crystal, space group, case, theory, remark, migration energy E_m [eV]
cubic Rh, #225, "impurity-diffusion jump of one iridium atom into a neighboring rhodium vacancy, 2.69 Å jump with fractional vector 0, 0.5, 0.5", r2SCAN meta-GGA, not checked against measurements, 2.28
Ru, P63/mmc, "jump of one solute Mg atom into a neighboring Ru vacancy, 2.64 Å jump with fractional vector 0.33, 0.67, 0.5", DFT (PBEsol), not checked against measurements, 0.72